{"formula": "AgZnAlF6", "sg": "P-31c", "case": "holes", "xc": "r²SCAN + spin-orbit coupling", "remark": "The holes are so heavy that they may hop rather than move in bands, which the calculation assumes", "maximum S²σ/τ at 300 K [×10¹⁰ W/(m K² s)]": 16}
{"formula": "Bi₂SiO₅ (bismuth metasilicate)", "sg": "C2/c", "case": "p-type carriers", "xc": "HSE06 + spin-orbit coupling", "maximum S²σ/τ at 300 K [×10¹⁰ W/(m K² s)]": 16, "maximum S²σ/τ at 600 K [×10¹⁰ W/(m K² s)]": 19, "maximum S²σ/τ at 900 K [×10¹⁰ W/(m K² s)]": 19}
{"formula": "Bi₄SnTe₇", "sg": "P3̄m1", "case": "mobile electrons", "xc": "r²SCAN + spin-orbit coupling", "remark": "The undoped crystal's own electrons and holes change the coefficient by 10 μV/K or more up to 10¹⁹ per cm³ at 300 K, up to 10²⁰ at 600 K and up to 10²⁰ at 900 K, and the second set's often at heavier doping and lower temperature too. Those values, of which some even have their sign reversed, hang on the gap, and on giving electrons and holes the same relaxation time. r2SCAN usually makes a gap too narrow. HSE06 gives these bands a gap of 0.06 eV", "maximum S²σ/τ at 300 K [×10¹⁰ W/(m K² s)]": 4.3, "maximum S²σ/τ at 600 K [×10¹⁰ W/(m K² s)]": 13, "maximum S²σ/τ at 900 K [×10¹⁰ W/(m K² s)]": 22}
{"formula": "NaScSi2O6", "sg": "C2/c", "case": "electrons", "xc": "HSE06 + spin-orbit coupling", "remark": "The electrons are so heavy that they may hop rather than move in bands, which the calculation assumes", "maximum S²σ/τ at 300 K [×10¹⁰ W/(m K² s)]": 14, "maximum S²σ/τ at 600 K [×10¹⁰ W/(m K² s)]": 21, "maximum S²σ/τ at 900 K [×10¹⁰ W/(m K² s)]": 22}
{"formula": "CuGeIrS4", "sg": "Imma", "case": "holes", "xc": "HSE06 + spin-orbit coupling", "maximum S²σ/τ at 300 K [×10¹⁰ W/(m K² s)]": 13, "maximum S²σ/τ at 600 K [×10¹⁰ W/(m K² s)]": 30, "maximum S²σ/τ at 900 K [×10¹⁰ W/(m K² s)]": 41}
{"formula": "YCuOSe", "sg": "P4/nmm", "case": "mobile electrons", "xc": "r²SCAN + spin-orbit coupling", "maximum S²σ/τ at 300 K [×10¹⁰ W/(m K² s)]": 3.7}
{"formula": "Ca₄V₂O₉", "sg": "P3̄c1", "case": "mobile electrons", "xc": "HSE06 + spin-orbit coupling", "remark": "The electrons are so heavy that they may hop rather than move in bands, which the calculation assumes", "maximum S²σ/τ at 300 K [×10¹⁰ W/(m K² s)]": 8.7, "maximum S²σ/τ at 600 K [×10¹⁰ W/(m K² s)]": 7.9, "maximum S²σ/τ at 900 K [×10¹⁰ W/(m K² s)]": 7.5}
{"formula": "hexagonal GeSb2Te4", "sg": "R-3m", "case": "holes", "xc": "HSE06 + spin-orbit coupling", "maximum S²σ/τ at 900 K [×10¹⁰ W/(m K² s)]": 71}
{"formula": "GaNbO4", "sg": "I-4", "case": "electrons", "xc": "HSE06 + spin-orbit coupling", "maximum S²σ/τ at 300 K for abs(S) ≥ 100 μV/K [×10¹⁰ W/(m K² s)]": 7.6}
{"formula": "WMo₂Te₆", "sg": "P3m1", "case": "p-type carriers", "xc": "r²SCAN + spin-orbit coupling", "remark": "The undoped crystal's own electrons and holes change the coefficient by 10 μV/K or more up to 10¹⁸ per cm³ at 600 K and up to 10¹⁹ at 900 K, and the second set's often at heavier doping and lower temperature too. Those values hang on the gap, and on giving electrons and holes the same relaxation time. r2SCAN usually makes a gap too narrow. HSE06 gives these bands a gap of 0.87 eV", "maximum S²σ/τ at 300 K [×10¹⁰ W/(m K² s)]": 4.0, "maximum S²σ/τ at 600 K [×10¹⁰ W/(m K² s)]": 13, "maximum S²σ/τ at 900 K [×10¹⁰ W/(m K² s)]": 25}
{"formula": "Ba3SiO", "sg": "Imma", "case": "holes", "xc": "HSE06 + spin-orbit coupling", "maximum S²σ/τ at 300 K for abs(S) ≥ 100 μV/K [×10¹⁰ W/(m K² s)]": 3.8, "maximum S²σ/τ at 600 K for abs(S) ≥ 100 μV/K [×10¹⁰ W/(m K² s)]": 22}
{"formula": "Be₅Te₃Se₂", "sg": "I4̄m2", "case": "mobile electrons", "xc": "HSE06 + spin-orbit coupling", "maximum S²σ/τ at 900 K for abs(S) ≥ 100 μV/K [×10¹⁰ W/(m K² s)]": 37}
{"formula": "Pb5Zr4TiO15", "sg": "Cm", "case": "holes", "xc": "HSE06 + spin-orbit coupling", "maximum S²σ/τ at 300 K [×10¹⁰ W/(m K² s)]": 7.2, "maximum S²σ/τ at 600 K [×10¹⁰ W/(m K² s)]": 19, "maximum S²σ/τ at 900 K [×10¹⁰ W/(m K² s)]": 35}
{"formula": "BaBi₂O₆", "sg": "Fddd", "case": "p-type carriers", "xc": "r²SCAN + spin-orbit coupling", "maximum S²σ/τ at 900 K [×10¹⁰ W/(m K² s)]": 19}
{"formula": "Ba(NH3)(BH4)2", "sg": "Pnma", "case": "electrons", "xc": "r²SCAN + spin-orbit coupling", "maximum S²σ/τ at 600 K [×10¹⁰ W/(m K² s)]": 19, "maximum S²σ/τ at 900 K [×10¹⁰ W/(m K² s)]": 20}
{"formula": "SrO₂ (strontium peroxide)", "sg": "I4/mmm", "case": "mobile electrons", "xc": "HSE06 + spin-orbit coupling", "maximum S²σ/τ at 300 K [×10¹⁰ W/(m K² s)]": 4.1, "maximum S²σ/τ at 900 K [×10¹⁰ W/(m K² s)]": 38}
{"formula": "CsSmS2", "sg": "R-3m", "case": "holes", "xc": "HSE", "maximum S²σ/τ at 300 K [×10¹⁰ W/(m K² s)]": 14}
{"formula": "SnNS", "sg": "P2₁/c", "case": "mobile electrons", "xc": "r²SCAN + spin-orbit coupling", "maximum S²σ/τ at 600 K for abs(S) ≥ 100 μV/K [×10¹⁰ W/(m K² s)]": 58}
{"formula": "NaBa₄Bi₃O₁₂", "sg": "Im3̄m", "case": "p-type carriers", "xc": "HSE06 + spin-orbit coupling", "maximum S²σ/τ at 300 K [×10¹⁰ W/(m K² s)]": 40, "maximum S²σ/τ at 600 K [×10¹⁰ W/(m K² s)]": 48, "maximum S²σ/τ at 900 K [×10¹⁰ W/(m K² s)]": 49}
{"formula": "Sr6Y2Al4O15", "sg": "C2", "case": "holes", "xc": "r²SCAN + spin-orbit coupling", "remark": "The holes are so heavy that they may hop rather than move in bands, which the calculation assumes", "maximum S²σ/τ at 300 K [×10¹⁰ W/(m K² s)]": 4.6, "maximum S²σ/τ at 600 K [×10¹⁰ W/(m K² s)]": 5.7, "maximum S²σ/τ at 900 K [×10¹⁰ W/(m K² s)]": 6.0}
{"formula": "LiCa₂SiN₃", "sg": "P2₁/c", "case": "p-type carriers", "xc": "HSE06 + spin-orbit coupling", "maximum S²σ/τ at 600 K [×10¹⁰ W/(m K² s)]": 19}
{"formula": "Cs₂Pb(NO₃)₂Cl₂", "sg": "I4₁/amd", "case": "p-type carriers", "xc": "HSE06 + spin-orbit coupling", "maximum S²σ/τ at 300 K [×10¹⁰ W/(m K² s)]": 6.9, "maximum S²σ/τ at 600 K [×10¹⁰ W/(m K² s)]": 13, "maximum S²σ/τ at 900 K [×10¹⁰ W/(m K² s)]": 19}
{"formula": "Ba₃SrCa₂W₂O₁₂", "sg": "P1", "case": "p-type carriers", "xc": "HSE06 + spin-orbit coupling", "maximum S²σ/τ at 300 K [×10¹⁰ W/(m K² s)]": 19, "maximum S²σ/τ at 600 K [×10¹⁰ W/(m K² s)]": 24, "maximum S²σ/τ at 900 K [×10¹⁰ W/(m K² s)]": 26}
{"formula": "BiAsTeSe₂", "sg": "R3m", "case": "mobile electrons", "xc": "r²SCAN + spin-orbit coupling", "remark": "The undoped crystal's own electrons and holes change the coefficient by 10 μV/K or more up to 10¹⁹ per cm³ at 600 K and up to 10¹⁹ at 900 K, and the second set's often at heavier doping and lower temperature too. Those values hang on the gap, and on giving electrons and holes the same relaxation time. r2SCAN usually makes a gap too narrow. HSE06 gives these bands a gap of 0.24 eV", "maximum S²σ/τ at 900 K for abs(S) ≥ 100 μV/K [×10¹⁰ W/(m K² s)]": 32}
{"formula": "Sn₂O(CN₂) (tin(II) oxide carbodiimide)", "sg": "Pccn", "case": "mobile electrons", "xc": "r²SCAN + spin-orbit coupling", "maximum S²σ/τ at 600 K for abs(S) ≥ 100 μV/K [×10¹⁰ W/(m K² s)]": 21}
{"formula": "laitakarite (Bi₄Se₃)", "sg": "R3̄m", "case": "p-type carriers", "xc": "r²SCAN + spin-orbit coupling", "remark": "The undoped crystal's own electrons and holes change the coefficient by 10 μV/K or more up to 10²⁰ per cm³ at 300 K, up to 10²⁰ at 600 K and up to 10²¹ at 900 K, and the second set's often at heavier doping and lower temperature too. Those values, of which some even have their sign reversed, hang on the overlap, and on giving electrons and holes the same relaxation time. r2SCAN can close a real gap. HSE06 gives these bands no gap", "maximum S²σ/τ at 300 K [×10¹⁰ W/(m K² s)]": 4.4}
{"formula": "TlInS2-III", "sg": "P63/mmc", "case": "holes", "xc": "r²SCAN + spin-orbit coupling", "remark": "The undoped crystal's own electrons and holes change the coefficient by 10 μV/K or more up to 10¹⁸ per cm³ at 600 K and up to 10¹⁹ at 900 K, and the second set's often at heavier doping and lower temperature too. Those values hang on the gap, and on giving electrons and holes the same relaxation time. r2SCAN usually makes a gap too narrow. HSE06 gives these bands a gap of 0.82 eV", "maximum S²σ/τ at 900 K for abs(S) ≥ 100 μV/K [×10¹⁰ W/(m K² s)]": 28}
{"formula": "Sr3(BO3)As", "sg": "P63/mmc", "case": "holes", "xc": "r²SCAN + spin-orbit coupling", "maximum S²σ/τ at 900 K [×10¹⁰ W/(m K² s)]": 47}
{"formula": "CdC₇H₂O₆·3H₂O", "sg": "P1", "case": "p-type carriers", "xc": "HSE06 + spin-orbit coupling", "maximum S²σ/τ at 300 K [×10¹⁰ W/(m K² s)]": 6.1, "maximum S²σ/τ at 600 K [×10¹⁰ W/(m K² s)]": 7.5, "maximum S²σ/τ at 900 K [×10¹⁰ W/(m K² s)]": 8.1}
{"formula": "LaYCu₂O₂Se₂", "sg": "P4mm", "case": "mobile electrons", "xc": "HSE06 + spin-orbit coupling", "maximum S²σ/τ at 900 K for abs(S) ≥ 100 μV/K [×10¹⁰ W/(m K² s)]": 37}
{"formula": "Ba₂Ag₂HfSe₅", "sg": "C2/m", "case": "p-type carriers", "xc": "HSE06 + spin-orbit coupling", "maximum S²σ/τ at 300 K [×10¹⁰ W/(m K² s)]": 2.9}
{"formula": "hexagonal-diamond germanium", "sg": "P6₃/mmc", "case": "p-type carriers", "xc": "HSE06 + spin-orbit coupling", "maximum S²σ/τ at 300 K [×10¹⁰ W/(m K² s)]": 3.0, "maximum S²σ/τ at 600 K [×10¹⁰ W/(m K² s)]": 11, "maximum S²σ/τ at 900 K [×10¹⁰ W/(m K² s)]": 23}